Computed values

Formula & Symmetry & Case & Functional & Remark & Static εr & experiment \\
\hline
Zn4InGaO7 & P63/mmc & -2.4% biaxial strain in the (11-20) plane & DFT-r2SCAN & - & 10.1 & - \\
PbRhTiLi & F-43m & uniaxial strain ∥ [001]: +1%, transverse dimensions constant & DFT-r2SCAN & - & 35.9 & - \\
SnCaKRbO4 & P2/m & +3% equibiaxial strain in (001) & DFT-r2SCAN & - & 12.6 & - \\
VZnCuO4 & Cmcm & - & DFT-PBEsol & - & 16.5 & - \\
GaInP2 & Cmmm & under 3 GPa & DFT-r2SCAN & - & 10.9 & - \\
AlIn3P3As & R3m & in the unit cell of In3AlP3Sb & DFT-r2SCAN & doubtful & 13.2 & - \\
Mg2GeTe4 & I-42m & - & DFT-PBEsol & doubtful & 10.0 & - \\
AlGa2YN4 & I-4 & - & DFT-r2SCAN & - & 11.1 & - \\
MgTe & F-43m & +6.75% shear, axes [001] and [110] & DFT-PBEsol & - & 8.0 & unstrained MgTe (β, wurtzite, P63mc): static permittivity = 6.1 \\
BaCdBO3F & P-6 & on the lattice of BaZnBO3F & r2SCAN+D3(BJ)-ATM & - & 12.4 & - \\
AlInMgSe4 & I-4 & +1% equibiaxial strain in (110) & DFT-r2SCAN & - & 8.2 & - \\
MgBaO2 & P3121 & - & r2SCAN+D3(BJ)-ATM & - & 11.9 & - \\
RbKHgSe & I-4m2 & - & DFT-r2SCAN & - & 15.8 & - \\
AgScSe2 & R3m & uniaxial [0001] strain of +1.5% & DFT-r2SCAN & - & 17.4 & - \\
Al2BaSe2Te2 & Cccm & uniaxial [100] strain of -1% & DFT-r2SCAN & - & 9.5 & - \\
MgZn2SSeTe & P1 & - & DFT-PBEsol & doubtful & 9.6 & - \\
PtSiS & Pca21 & - & DFT-r2SCAN & - & 17.8 & - \\
Mg5SSeTe3 & R3m & uniaxial strain ∥ [0001]: +1.6%, transverse dimensions constant & DFT-r2SCAN & - & 7.4 & - \\
Zn3CdS2Se2 & Pm & - & DFT-PBEsol & - & 9.7 & - \\
Ti2BiLiO6 & P4mm & - & DFT-r2SCAN & doubtful: two programs disagree under PBEsol & 35.2 & - \\
N2H8AtCl & F-43m & under 1.5 GPa & r2SCAN+D3(BJ) & - & 7.9 & - \\
Li2TlPO4 & I-42m & - & DFT-r2SCAN & - & 13.0 & - \\
LiScSn2O6 & R3 & on the lattice of LiAlSn2O6 & DFT-PBEsol & - & 12.3 & - \\
Li2ClBr & I-42d & - & r2SCAN+D3(BJ)-ATM & - & 4.5 & - \\
ZnNa2SiS4 & I-4 & - & DFT-PBEsol & - & 9.2 & - \\
MgCaSrP2 & Cmc21 & - & DFT-PBEsol & doubtful & 16.3 & - \\
TlYSSe & P-6m2 & - & DFT-PBEsol & - & 22.3 & - \\
YLaRb2Te4 & P2/m & - & DFT-PBEsol & - & 13.0 & - \\
MgSnP2O8 & C2/m & -0.5% biaxial strain in the (100) plane & DFT-r2SCAN & - & 7.7 & - \\
CdBeSe2 & Cm & under 1 GPa & DFT-r2SCAN & - & 9.3 & - \\
ScK2RbCl6 & R-3 & uniaxial strain ∥ [11-20]: +1.5%, transverse dimensions constant & r2SCAN+D3(BJ) & - & 5.6 & - \\
BiCaO3 & R3 & under 15 GPa & DFT-r2SCAN & - & 15.4 & - \\